Computed values

Formula & Symmetry & System & Method & WF [eV] \\
\hline
Hf3Ge2 (100) surface & P4/mbm, no. 127 & 3.5 Å thin film & r2SCAN & 3.97 \\